DFT results

O8PbZr3 (C222)
functional: DFT (PBEsol)
formation enthalpy: -2.79 eV atom⁻¹

WC-type NbN (P-6m2), at 5 GPa
functional: r2SCAN+rVV10
density of states within about 0.2 eV of the Fermi energy: 0.091 states/eV per atom

HfO4Sn (I-4m2)
functional: r2SCAN meta-GGA
formation enthalpy: -2.76 eV atom⁻¹

AgPtTi4 (P4/mmm)
functional: r2SCAN meta-GGA
softest optical mode frequency at q = 0 (negative if unstable): 85.52 cm-1

CuMg4Tl (I422)
functional: PET-OMat-S (machine-learned potential)
compression modulus: 46 GPa

Ga2Al2AsSb3 (P3m1), -2% biaxial strain in the (11-20) plane
functional: HSE06 hybrid DFT
energy relative to the unstrained structure: 8.742 meV atom⁻¹
average in-plane stress (tensile positive): -2.556 GPa

ordered Cs0.5K0.5CdCl2Br (I4/mmm)
functional: GAM
conduction-band effective mass: 0.24 m0

RbNaAg4Au2S4 (C2/m)
functional: HSE06 hybrid DFT
formation enthalpy: -0.44 eV atom⁻¹